Simulation summary

With rev-vdW-DF2, we obtain for 1T-SnSe2 (P-3m1) a theoretical smallest valence-to-conduction band gap at the same k-point of 0.673 eV. Experimentally, it has a smallest direct gap of 1.62 eV (CdI2 type (C6), direct transition, optical absorption).